Mg2CdSe2Te [Cmc21]
functional: PET-OMAD-S (machine-learned potential)
remark: without LO-TO splitting
top optical phonon: 279 cm⁻¹

Hf2FeIn [P4/mmm]
functional: GGA-PBEsol
remark: without LO-TO splitting
top optical phonon: 199 cm⁻¹

La3IrSn3Ge2 [P-62m]
functional: PET-OMat-S (machine-learned potential)
remark: without LO-TO splitting
top optical phonon: 161 cm⁻¹

La3GeS2 [P-3m1]
functional: GGA-PBEsol
remark: without LO-TO splitting
top optical phonon: 235 cm⁻¹

Ti3Cu4Ge2 [P-62m]
functional: MACE-MPA-0 (machine-learned potential)
remark: without LO-TO splitting
top optical phonon: 252 cm⁻¹

ZrGeSSe3 [Cmc21]
functional: PET-OMat-S+D3(BJ) (machine-learned potential)
remark: without LO-TO splitting
top optical phonon: 395 cm⁻¹

Ga3AlBAs5 [Cm]
functional: GGA-PBEsol
remark: without LO-TO splitting
top optical phonon: 596 cm⁻¹

CuC4NH3I [P-1]
functional: MACE-MPA-0+D3(BJ) (machine-learned potential)
remark: without LO-TO splitting
top optical phonon: 3123 cm⁻¹

Li2PtBr6 [P-31m]
functional: MACE-MPA-0+D3(BJ) (machine-learned potential)
remark: without LO-TO splitting
top optical phonon: 286 cm⁻¹

NiCu3Al6 [P3m1]
functional: PET-OMat-S (machine-learned potential)
remark: without LO-TO splitting
top optical phonon: 363 cm⁻¹

RaSr2S3 [P-3m1]
functional: GGA-PBEsol
remark: without LO-TO splitting
top optical phonon: 253 cm⁻¹

LaNiAgSi2 [P4/nmm]
functional: PET-OMat-S (machine-learned potential)
remark: without LO-TO splitting
top optical phonon: 329 cm⁻¹

Fe4CoGa2 [R-3m]
functional: r²SCAN
remark: doubtful; without LO-TO splitting
top optical phonon: 286 cm⁻¹

Sr2AuN [R3m]
functional: PET-OMat-S (machine-learned potential)
remark: without LO-TO splitting
top optical phonon: 347 cm⁻¹

ZrNi2Si2 [P4/nmm]
functional: PET-OMat-S (machine-learned potential)
remark: without LO-TO splitting
top optical phonon: 435 cm⁻¹

ZrSn3S7Se [Pm]
functional: MACE-MPA-0+D3(BJ) (machine-learned potential)
remark: without LO-TO splitting
top optical phonon: 316 cm⁻¹

ScAuIn [P-6m2]
functional: GGA-PBEsol
remark: without LO-TO splitting
top optical phonon: 194 cm⁻¹

HfPd2Cu [P4/mmm]
functional: GGA-PBEsol
remark: without LO-TO splitting
top optical phonon: 220 cm⁻¹

Sc2HfPd3Ge3 [Amm2]
functional: GGA-PBEsol
remark: without LO-TO splitting
top optical phonon: 259 cm⁻¹

Sc2Mn3Ge [P63/mmc]
functional: GGA-PBEsol
remark: without LO-TO splitting
top optical phonon: 327 cm⁻¹

Hf4CoAg [P4/mmm]
functional: MACE-MPA-0 (machine-learned potential)
remark: without LO-TO splitting
top optical phonon: 150 cm⁻¹

Ga4AlAs5 [Cm]
functional: GGA-PBEsol
remark: without LO-TO splitting
top optical phonon: 359 cm⁻¹

CdZn4Se4Te [I-4m2]
functional: GGA-PBEsol
remark: without LO-TO splitting
top optical phonon: 227 cm⁻¹

GaAl2PSb2 [Imm2]
functional: GGA-PBEsol
remark: without LO-TO splitting
top optical phonon: 419 cm⁻¹

Nb2RuCo3 [P63/mmc]
functional: GGA-PBEsol
remark: without LO-TO splitting
top optical phonon: 353 cm⁻¹

ordered HgSe0.2Te0.8 [I-4]
functional: GGA-PBEsol
remark: without LO-TO splitting
top optical phonon: 158 cm⁻¹

Mg2Rh3In [Cmmm]
functional: GGA-PBEsol
remark: without LO-TO splitting
top optical phonon: 311 cm⁻¹

NbVFe2 [P4/mmm]
functional: GGA-PBEsol
remark: without LO-TO splitting
top optical phonon: 310 cm⁻¹

Y5P4S [I4/m]
functional: GGA-PBEsol
remark: without LO-TO splitting
top optical phonon: 306 cm⁻¹

CaPd2Au4 [I4/mmm]
functional: GGA-PBEsol
remark: without LO-TO splitting
top optical phonon: 232 cm⁻¹

Ra2PbTeO6 [Fm-3m]
functional: PET-MAD-S 1.6 (machine-learned potential)
remark: without LO-TO splitting
top optical phonon: 646 cm⁻¹

NaAlSe2 [I-42d]
functional: GGA-PBEsol
remark: without LO-TO splitting
top optical phonon: 379 cm⁻¹